First-principles data

InO₄Ta in C2, No. 5 was studied in WC (remark: doubtful: it includes the strain energy of another functional's geometry), where its energy relative to the P2/c order equals 39.02 meV/atom.